First-principles data

crystal	symmetry	system	functional	remark	result
baddeleyite-type HfO2	-	O-site C, charge +1, spin 1/2, on the O site with 3 Hf at a mean 2.08 Å, about C1 symmetry, nucleus: C with 1 O at 1.46 Å and 2 Hf at 2.14 to 2.20 Å, part of the defect and with the most spin	r2SCAN on HSE06 geometries	-	net spin on the atom (in its Voronoi cell) 0.718 electrons
diamond cubic Si	-	B–Zn complex (B_Si–Zn_Si), charge 0, spin 1/2, about Cs symmetry, nucleus: Si with 4 Si at 2.35 to 2.36 Å, 3.79 Å from the atom with the most spin, mean of 2 alike	DD-PBE0 on HSE06 geometries	the ground state is unsure; probably depends on the cell's size	net spin on the atom (in its Voronoi cell) 0.016 electrons
quartz (SiO2)	P3_221, #154	Si-site Nb, charge 0, spin 1/2, about C2 symmetry, nucleus: Si with 4 O at 1.60 to 1.62 Å, 3.22 Å from the atom with the most spin, mean of 2 alike	HSE06	-	net spin on the atom (in its Voronoi cell) 0.002 electrons; net s spin on the atom (in its PAW sphere) 0.002 electrons; net p spin on the atom (in its PAW sphere) 0.002 electrons
beta-Si3N4	P63/m	interstitial H, charge 0, spin 1/2, about C3h symmetry, nucleus: Si with 4 N at 1.73 to 1.74 Å, 3.96 Å from the atom with the most spin, mean of 6 alike	PBEsol on HSE06 geometries	this charge is never the stable one	net spin on the atom (in its Voronoi cell) 0.000 electrons
4H-SiC	-	F–vacancy complex (F_C–V_Si), 4H polytype, charge 0, spin 1/2, on the hexagonal site of C and the quasi-cubic site of Si, about C1 symmetry, nucleus: C with 3 Si at 1.78 to 1.80 Å, 3.34 Å from the atom with the most spin	r2SCAN on HSE06 geometries	-	net spin on the atom (in its Voronoi cell) 0.181 electrons